Calculated properties

Within r2SCAN meta-GGA, the Sr-Au-Sn compound Sr2AuSn6 [Amm2, no. 38] is found to have an electronic density of states N(E_F) with SO coupling of 0.36 per eV per atom.

Sc6Ru5Pt [Cmmm] was studied in r2SCAN meta-GGA, where its electronic density of states N(E_F) with SO coupling equals 0.54 per eV per atom and its atomization energy per atom with SOC equals 5.71 eV/atom.